Simulation summary

According to PET-OMAD-S (machine-learned potential), Sn8Ge4PbSi3 (P3m1) has a highest Gamma-point phonon wavenumber of the calculated cell of 312.0 cm⁻¹ and an energy relative to the composition-weighted average of Sn2GeSi and Sn2GePb in their P3m1 forms of -2.142 meV atom⁻¹. According to DFT (LDA), Pb4Se3S (Pm-3m) has a highest Gamma-point phonon wavenumber of the calculated cell of 103.7 cm⁻¹. At the DFT-PBEsol level, ordered ZnSe0.5S0.5 (P2) shows a highest Gamma-point phonon wavenumber of the calculated cell of 324.6 cm⁻¹. At the DFT-r2SCAN level, a freestanding sheet of ordered GaTe0.5S0.5 shows a highest Gamma-point phonon wavenumber of the calculated cell of 319.0 cm⁻¹. According to DFT-PBEsol, TiZrSrBaO6 (Pmm2) has a highest Gamma-point phonon wavenumber of the calculated cell of 776.9 cm⁻¹. At the DFT-PBEsol level, LiMg4B3N6 (Im-3m) shows a highest Gamma-point phonon wavenumber of the calculated cell of 1858 cm⁻¹, a ν_VRH of 0.286, a polycrystalline longitudinal sound velocity of 8.416 km/s, an isotropic aggregate VS of 4.605 km/s and a θD from the mean sound velocity of 701.6 K. At the PET-MAD-S 1.6 (machine-learned potential) level, rock-salt ScN shows a highest Gamma-point phonon wavenumber of the calculated cell of 522.1 cm⁻¹. According to DFT-PBEsol, Zn2TeS (P-4m2) has a highest Gamma-point phonon wavenumber of the calculated cell of 272.6 cm⁻¹ and an energy relative to the composition-weighted average of ZnTe and ZnS in their F-43m forms of 63.08 meV atom⁻¹. At the DFT-PBEsol level, Zr3Si3N8 (Pm) shows a highest Gamma-point phonon wavenumber of the calculated cell of 992.9 cm⁻¹. According to MACE-MPA-0 (machine-learned potential), V2NbWO8 (Pmmm) (remark: doubtful: it relaxed to a cell whose proportions differ from the given one's by over 8%) has a highest Gamma-point phonon wavenumber of the calculated cell of 651.3 cm⁻¹ and an energy relative to the composition-weighted average of WV3O8 and WNb3O8 in their Pmmm forms of -39.47 meV atom⁻¹. At the SevenNet-0 (machine-learned potential) level, AlLaSe3 (R3c) shows a highest Gamma-point phonon wavenumber of the calculated cell of 419.1 cm⁻¹. At the MACE-MPA-0 (machine-learned potential) level, Cs4Si2AsP3 (Cm) shows a highest Gamma-point phonon wavenumber of the calculated cell of 428.3 cm⁻¹ and an energy relative to the composition-weighted average of Cs2SiP2 and Cs2SiAs2 in their Ibam forms of 2.775 meV atom⁻¹. According to BLYP, SnRbCsI6 (F-43m) has a highest Gamma-point phonon wavenumber of the calculated cell of 135.3 cm⁻¹. At the DFT-PBE level, SnTi2SiO8 (I-4m2) shows a highest Gamma-point phonon wavenumber of the calculated cell of 888.5 cm⁻¹ and a harmonic average of the effective mass of holes over crystal directions of 1.455 m0. At the DFT (LDA) level, Ag4KCs3O4 (Imm2) shows a highest Gamma-point phonon wavenumber of the calculated cell of 531.5 cm⁻¹ and an energy relative to the composition-weighted average of CsAgO and KAgO in their I4/mmm forms of 15.98 meV atom⁻¹. At the SevenNet-l3i5 (machine-learned potential) level, BiTl2AsCl8 (Immm) shows a highest Gamma-point phonon wavenumber of the calculated cell of 251.4 cm⁻¹. According to MACE-MPA-0 (machine-learned potential), In2Sc3YP3N3 (C2/m) has a highest Gamma-point phonon wavenumber of the calculated cell of 641.0 cm⁻¹. According to GFN1-xTB (tight binding), ordered Al0.5Ga0.5P (P-4m2) has a highest Gamma-point phonon wavenumber of the calculated cell of 368.2 cm⁻¹ and an energy relative to the composition-weighted average of AlP and GaP in their F-43m forms of -46.37 meV atom⁻¹. According to SevenNet-l3i5 (machine-learned potential), zinc-blende GaP (F-43m) has a highest Gamma-point phonon wavenumber of the calculated cell of 325.9 cm⁻¹. According to DFT-PBE, BiSr2Cs5Sb2 (I4mm) has a highest Gamma-point phonon wavenumber of the calculated cell of 109.8 cm⁻¹ and an energy relative to the composition-weighted average of Cs5Sr2Sb3 and Cs5Sr2Bi3 in their I4/mmm forms of 5.857 meV atom⁻¹. According to MACE-MPA-0 (machine-learned potential), chalcopyrite GaAgSe2 has a highest Gamma-point phonon wavenumber of the calculated cell of 215.1 cm⁻¹. At the DFT-PBE level, Pb4SeS3 (Pm-3m) shows a highest Gamma-point phonon wavenumber of the calculated cell of 118.6 cm⁻¹ and an energy relative to the composition-weighted average of PbS and PbSe in their Fm-3m forms of 10.76 meV atom⁻¹. At the DFT-PBE level, InBN2 (P-4m2) shows a highest Gamma-point phonon wavenumber of the calculated cell of 865.3 cm⁻¹. According to GFN1-xTB (tight binding), wurtzite BP has a highest Gamma-point phonon wavenumber of the calculated cell of 788.9 cm⁻¹.